DFT results

thermal IrSi ALD on IrSi(011) (Si termination, b < a < c) with IrH(PF₃)₄ precursor followed by Si₂H₆ co-reactant, doses: 10 Pa for 2 s then 100 Pa for 10 s, with 5 s purges by a mean-field microkinetic model on rev-vdW-DF2 (worse than guessing on published processes) (remark: this model missed its lab check; growth from the precursor alone may be false; saturation is unsure, as dense layers rebuild the surface; no growth of IrSi, with solid SiP favoured; that may be false, as this functional puts deposition too far uphill) → net areal density of Ir atoms added per cycle at 200 °C 0.00 atoms/nm², net areal density of Si atoms added per cycle at 200 °C 0.00 atoms/nm², net areal density of Ir atoms added per cycle at 400 °C 0.00 atoms/nm², net areal density of Si atoms added per cycle at 400 °C 0.0062 atoms/nm²
thermal atomic layer deposition of Ir on Ir(111) from IrH(CO)₄ and CH₃CH₂OH, with IrH(CO)₄ dosed first, doses: 10 Pa for 2 s then 100 Pa for 10 s, with 5 s purges by a mean-field microkinetic model on RPBE//rev-vdW-DF2 (worse than guessing on published processes) (remark: this model missed its lab check; the model has no sink for the precursor's carbon, so any that stays limits growth; unlimited, CVD-like growth from an endless supply of gas, with solid C favoured) → net areal density of Ir atoms added per cycle at 100 °C 5.0 atoms/nm², net areal density of Ir atoms added per cycle at 200 °C 2100 atoms/nm², net areal density of Ir atoms added per cycle at 300 °C 120000 atoms/nm², net areal density of Ir atoms added per cycle at 400 °C 120000 atoms/nm²